Cu2 Mg1 S1 Sn1 Te3 (Cm); MACE-MPA-0 (machine-learned potential); lowest Γ-point phonon frequency excluding acoustic modes (imaginary reported as negative): 50.42 1/cm